First-principles data

InSb (110) on an AlTaO₄ (010) substrate; r2SCAN+rVV10 with HSE06 band edges; valence band lineup (InSb measured from AlTaO₄) 2.96 eV; conduction band lineup (InSb measured from AlTaO₄) -1.94 eV
ZnSe (110) on a GaAs (110) substrate; r2SCAN+rVV10; valence band lineup (ZnSe measured from GaAs) -0.85 eV; vs experiment: the interface of GaAs with ZnSe: valence band offset 0.96 eV (in size, ZnSe deposited on GaAs at 300 C)
CuPN₂ (101) on an IrAs₃ (100) substrate; r2SCAN+rVV10 with HSE06 band edges; valence band lineup (CuPN₂ measured from IrAs₃) -1.65 eV; conduction band lineup (CuPN₂ measured from IrAs₃) 0.91 eV
MgAl₂O₄ (110) on a KNbO₃ (010) substrate; r2SCAN+rVV10 with HSE06 band edges; valence band lineup (MgAl₂O₄ measured from KNbO₃) -0.11 eV; conduction band lineup (MgAl₂O₄ measured from KNbO₃) 3.86 eV
CdSnP₂ (100) on an InP (100) substrate, coincidence cell 2; HSE (remark: not checked against measurements); valence band lineup (CdSnP₂ measured from InP) 0.05 eV; conduction band lineup (CdSnP₂ measured from InP) -0.14 eV
I4/mmm PbF4(001) on P63/mmc LiO(10-12); r2SCAN+rVV10 with HSE06 band edges; valence band lineup (PbF₄ measured from LiO) -2.75 eV; conduction band lineup (PbF₄ measured from LiO) -3.36 eV
AgInS₂ (101) on a CdSiAs₂ (101) substrate, coincidence cell 2; r2SCAN+rVV10 with dielectric-dependent hybrid r2SCAN band edges (remark: this method missed its lab check); valence band lineup (AgInS₂ measured from CdSiAs₂) -0.47 eV; conduction band lineup (AgInS₂ measured from CdSiAs₂) -0.25 eV
Mg₃BN₃ (10-10) on an Ag₂O₃ (110) substrate; r2SCAN+rVV10 with HSE06 band edges; valence band lineup (Mg₃BN₃ measured from Ag₂O₃) 0.94 eV; conduction band lineup (Mg₃BN₃ measured from Ag₂O₃) 1.81 eV
P63/mmc BN(0001) on P4/nmm BiOI(001); r2SCAN+rVV10 with HSE06 band edges; valence band lineup (BN measured from BiOI) 0.24 eV
RbNdSe₂ (0001) on a CaMoO₄ (112) substrate; r2SCAN+rVV10 with HSE06 band edges (remark: 4f levels left out); valence band lineup (RbNdSe₂ measured from CaMoO₄) 4.41 eV; conduction band lineup (RbNdSe₂ measured from CaMoO₄) 2.10 eV
BeTe (110) on a ZnSnAs₂ (110) substrate; r2SCAN+rVV10 with dielectric-dependent hybrid r2SCAN band edges (remark: not checked against measurements); valence band lineup (BeTe measured from ZnSnAs₂) -0.62 eV; conduction band lineup (BeTe measured from ZnSnAs₂) 1.48 eV
cubic CdSe (100) on an InGaAs₂ (001) [zincblende (100)] substrate, coincidence cell 4; r2SCAN+rVV10 with dielectric-dependent hybrid r2SCAN band edges (remark: not checked against measurements); valence band lineup (CdSe measured from InGaAs₂) -0.89 eV; conduction band lineup (CdSe measured from InGaAs₂) 0.28 eV